* MgScTi4Ni6 (I4/mmm), -2.4% uniaxial strain along [110], other dimensions held: DFT (PBEsol) density of states N(E) averaged over approximately EF ± 0.4 eV 1.044 states/eV per atom, ΔE vs. the undeformed cell 5.025 meV/atom, tension-positive uniaxial stress -4.284 GPa